First-principles data

Calculations on the Rh_Cd defect in stannite CdCu2GeSe4 (#121) (substitution level 1/5) with SCAN+rVV10 (remark: doubtful: it includes the strain energy of another functional's geometry) yield a substitutional energy of 1.77 eV. With AM05, we obtain for the Au_Cu defect (site 4 of 4) in Al4Cu4Mo3 (#8) (substitution level 1/12) (remark: doubtful: it includes the strain energy of another functional's geometry) a substitutional energy of 0.08 eV. With PET-OMat-S (machine-learned potential), we obtain for the Lu_Ti defect in SnTi3 (#221) (substitution level 1/24) a substitutional energy of 0.47 eV. Calculations on Br substituting for Te (12-fold site) in Pd20Te7 (R-3) (1 in 14) with vdW-DF2 (remark: doubtful: it includes the strain energy of another functional's geometry) yield a substitutional energy of 0.46 eV. With MACE-MPA-0 (machine-learned potential), we obtain for the Ta_Ti defect in Zn3NbTi2 (#123) (substitution level 1/8) a substitutional energy of 0.34 eV. Calculations on a Rb substitutional on K in KBi$_2$NbO$_6$ (C2/c) (1/4 substitution) with OFR2 (remark: doubtful: it includes the strain energy of another functional's geometry) yield a substitutional energy of 0.11 eV. With DFT (LDA), we obtain for Cd substituting for Hg (next to 4 Te) in Hg2SeTe (R3m) (1 in 16) (remark: doubtful: it includes the strain energy of another functional's geometry) a substitutional energy of -0.44 eV. Calculations on the Au_Cd defect (site 1 of 4) in Cd4Mg3S6Se (#8) (substitution level 1/8) with mBEEF (remark: doubtful: it includes the strain energy of another functional's geometry) yield a substitutional energy of 2.36 eV. With DFT-HSE06, we obtain for the Ba_Sr defect in ZnRh2Sr3 (#167) (substitution level 1/12) a substitutional energy of -0.03 eV. With PET-MAD-S 1.6 (machine-learned potential), we obtain for the Ge_As defect (site 1 of 2) in Ca8As5P (#82) (substitution level 1/10) a substitutional energy of 1.77 eV. With DFT-HSE06, we obtain for the Co_Mn defect in GaMnGe (#129) (substitution level 1/8) (remark: doubtful: it includes the strain energy of another functional's geometry) a substitutional energy of -0.19 eV. Calculations on the Cr_Ru defect in RuTaP (#62) (substitution level 1/8) with DFT-HSE06 (remark: doubtful: the cell isn't fully relaxed) yield a substitutional energy of 1.95 eV. With DFT-HSE06, we obtain for the Pb_Mg defect in InLa2MgN (#123) (substitution level 1/6) a substitutional energy of 0.48 eV. Calculations on Cd substituting for Cu in AgCu2PS4 (I-42m) (1 in 8) with DFT-HSE06 (remark: doubtful: it includes the strain energy of another functional's geometry) yield a substitutional energy of 1.71 eV. Calculations on the Bi_Pt defect in PtTe2 (#164) (substitution level 1/9) with DFT-PBEsol (remark: doubtful: it relaxed to a cell whose proportions differ from the given one's by over 8%) yield a substitutional energy of 1.76 eV. Calculations on Pb substituting for Ti in TiAu4 (C2/m) (1 in 6) with DFT-PBEsol yield a substitutional energy of 2.13 eV. Calculations on the Sb_Si defect in Sc4SiTe3 (#139) (substitution level 1/4) with MACE-MPA-0 (machine-learned potential) yield a substitutional energy of -0.63 eV. Calculations on the Pb_Mg defect in Bi4Rh2Mg (#166) (substitution level 1/4) with SevenNet-0 (machine-learned potential) yield a substitutional energy of 0.80 eV. With PET-OMat-S (machine-learned potential), we obtain for the Sn_V defect in A15 PdV3 (substitution level 1/24) a substitutional energy of 0.07 eV. With rMS-RPBEl, we obtain for the Sb_Pd defect in pyrite-type PdF2 (substitution level 1/8) (remark: doubtful: it includes the strain energy of another functional's geometry) a substitutional energy of -4.17 eV. Calculations on the Sn_Fe defect in FeRb3O3 (#12) (substitution level 1/6) with DFT-PBEsol yield a substitutional energy of 0.19 eV. With SevenNet-0 (machine-learned potential), we obtain for the Mg_Pt defect (site 2 of 2) in Pt3Fe (#123) (substitution level 1/24) a substitutional energy of -1.42 eV. With DFT-HSE06, we obtain for the Fe_Pt defect (site 2 of 2) in Pt4SnS10 (#2) (substitution level 1/8) (remark: doubtful: it includes the strain energy of another functional's geometry) a substitutional energy of 0.85 eV. Calculations on the In_Mg defect in Ni2LaMgAs2 (#12) (substitution level 1/4) with DFT-PBEsol yield a substitutional energy of 1.29 eV. With r2SCAN+D3(BJ)-ATM, we obtain for the Re_Ge defect in chalcopyrite-type ZnGeP2 (substitution level 1/8) a substitutional energy of 1.43 eV. Calculations on Zn substituting for Ag in CaYAgCu (F-43m) (1 in 8) with PET-OMat-S (machine-learned potential) yield a substitutional energy of 0.04 eV. Calculations on Hf substituting for Ta in TaAu5 (Amm2) (1 in 6) with DFT-HSE06 yield a substitutional energy of -1.40 eV. Calculations on the Ti_Ta defect (site 1 of 4) in Nb2Ta8C5 (#2) (substitution level 1/16) with PET-OMat-S (machine-learned potential) yield a substitutional energy of -0.13 eV. Calculations on the Li_Cd defect in Hg2CdSTe2 (#8) (substitution level 1/6) with DFT-PBEsol yield a substitutional energy of -0.44 eV. Calculations on the C_N defect in AuPtCa2N (#123) (substitution level 1/8) with PET-MAD-S 1.6 (machine-learned potential) yield a substitutional energy of 0.84 eV. Calculations on the F_O defect (next to 3 Hf) in HfPbO3 (#2) (substitution level 1/18) with WC (remark: doubtful: it includes the strain energy of another functional's geometry) yield a substitutional energy of 0.94 eV. Calculations on the Al_Ge defect (next to 6 Se) in Sn2Ge2SSe7 (#1) (substitution level 1/4) with vdW-DF3-opt1 (remark: doubtful: it includes the strain energy of another functional's geometry) yield a substitutional energy of -1.40 eV.